* CsAuH3 (space group I4/mmm, no. 139): DFT-PBEsol elastic stiffness coefficient c33 24.35 GPa, elastic stiffness coefficient c44 9.82 GPa, Poisson's ratio (Voigt–Reuss–Hill average) 0.279, longitudinal sound speed in the polycrystalline material 2.024 km/s, isotropic aggregate VS 1.120 km/s, Debye temperature from elastic constants 143.5 K
* lithium thioindate (space group I4/mcm, no. 140): AM05 calculated energy gap 1.81 eV [measured: LiInS2 (orthorhombic, Pna21): band gap 3.57 eV]